Calculated properties

According to DFT-PBEsol, ZrTiN2 in P-6m2 has an elastic-constant Debye temperature T<sub>D</sub> of 721.1 K.

According to DFT (LDA), tetragonal AuCs<sub>3</sub>I<sub>2</sub> in I4/mmm has an elastic-constant Debye temperature T<sub>D</sub> of 94.84 K.

At the SevenNet-0+D3(BJ) (machine-learned potential) level, monoclinic GaAlIn2SbAs3 in Cm shows an elastic-constant Debye temperature T<sub>D</sub> of 215.6 K.

According to DFT-r2SCAN, tetragonal Pd<sub>2</sub>PtHf in P4/mmm has an elastic-constant Debye temperature T<sub>D</sub> of 338.5 K.

According to DFT-PBEsol, rhombohedral SnLa<sub>2</sub>CaO<sub>6</sub> in R3 has an elastic-constant Debye temperature T<sub>D</sub> of 399.9 K.

According to DFT-PBEsol, rhombohedral YLaSeS in R3m has an elastic-constant Debye temperature T<sub>D</sub> of 303.2 K.

At the DFT-HSE06 level, orthorhombic Au<sub>5</sub>W in Cmmm shows an elastic-constant Debye temperature T<sub>D</sub> of 193.6 K.

At the DFT-PBEsol level, orthorhombic Ti<sub>3</sub>Ge<sub>4</sub>Si<sub>2</sub> in C222 shows an elastic-constant Debye temperature T<sub>D</sub> of 560.9 K.

According to DFT-PBEsol, cubic Pt<sub>2</sub>YMg in Fm-3m has an elastic-constant Debye temperature T<sub>D</sub> of 182.6 K.

At the DFT-PBEsol level, MgAuCu2 in I4/mmm shows an elastic-constant Debye temperature T<sub>D</sub> of 292.6 K.

At the DFT-PBEsol level, tetragonal GaRb<sub>4</sub>Br<sub>5</sub> in I4 shows an elastic-constant Debye temperature T<sub>D</sub> of 135.0 K.

At the DFT-PBEsol level, hexagonal KGeP in P6<sub>3</sub>mc shows an elastic-constant Debye temperature T<sub>D</sub> of 325.2 K.

At the MACE-MPA-0 (machine-learned potential) level, La6MnZnN2 in I4/mmm shows an elastic-constant Debye temperature T<sub>D</sub> of 217.4 K.

According to MACE-MPA-0 (machine-learned potential), Al3P2As in Cm has an elastic-constant Debye temperature T<sub>D</sub> of 459.2 K.

Measurements on CuInS2 (chalcopyrite, I-42d) find a Debye temperature of 264 K. According to DFT-r2SCAN, CuAu-ordered CuInS2 in P-4m2 has an elastic-constant Debye temperature T<sub>D</sub> of 290.0 K.

According to DFT-PBEsol, rhombohedral In<sub>2</sub>YRbCl<sub>6</sub> in R3 has an elastic-constant Debye temperature T<sub>D</sub> of 101.5 K.

At the DFT-PBEsol level, rhombohedral ZrYSb<sub>2</sub> in R-3m shows an elastic-constant Debye temperature T<sub>D</sub> of 276.3 K.

According to DFT-PBEsol, Ag2ZnSiTe4 in I-4 has an elastic-constant Debye temperature T<sub>D</sub> of 190.8 K.

At the DFT-PBEsol level, orthorhombic Sn<sub>2</sub>Cu<sub>2</sub>NiAg<sub>3</sub> in Amm2 shows an elastic-constant Debye temperature T<sub>D</sub> of 238.2 K.

At the PET-MAD-S 1.6 (machine-learned potential) level, orthorhombic GaInSb<sub>2</sub> in Pmc2<sub>1</sub> shows an elastic-constant Debye temperature T<sub>D</sub> of 216.9 K.

At the N12 level, tetragonal AlTi<sub>2</sub>Si in P4/mmm shows an elastic-constant Debye temperature T<sub>D</sub> of 623.0 K.

At the DFT-PBEsol level, tetragonal SnGeSi<sub>4</sub> in I-4m2 shows an elastic-constant Debye temperature T<sub>D</sub> of 428.9 K.

At the DFT-PBEsol level, tetragonal Zn<sub>2</sub>Cd<sub>2</sub>SeTe<sub>3</sub> in P-4m2 shows an elastic-constant Debye temperature T<sub>D</sub> of 190.4 K.

According to DFT (LDA), trigonal GaGeSb in P-3m1 has an elastic-constant Debye temperature T<sub>D</sub> of 276.8 K.